Computed values

HSE06 predicts that Ta on Hf's site in HfZrO4 (P21) (an ordered alloy) has a nearest-neighbor Ta-O distance (charge state -2) of 2.05 Å, a magnitude of the Ta displacement from its lattice site for defect charge -2 of 0.49 Å, a nearest-neighbor Ta-O distance (charge state -3) of 1.97 Å and a magnitude of the Ta displacement from its lattice site for defect charge -3 of 0.60 Å.
HSE06 + one-dimensional multiphonon theory predicts that Al on Zr's site in monoclinic ZrO2 (P21/c) (net spin 1 μB at charge 0 and 0 μB at charge -1) (remark: the same atoms are lower as another defect; the host also self-traps holes; from an extrapolated curve; near or past the s-wave limit, so it only shows fast capture; such values missed their lab check badly, and real capture can be far faster) has a direct multiphonon-emission cross section for valence-band hole capture at room temperature, q = -1 of 5.4e-13 cm², a direct multiphonon-emission cross section for valence-band hole capture at 150 K, q = -1 of 1.1e-12 cm², a direct multiphonon-emission cross section for valence-band hole capture at 450 K, q = -1 of 3.4e-13 cm², a hole capture coefficient Cp at room temperature by direct multiphonon capture, initial charge state -1 of 3.4e-06 cm³/s and an Ea of the hole-capture cross-section σp(T) around 300 K (initial charge state q = -1) of -0.03 eV.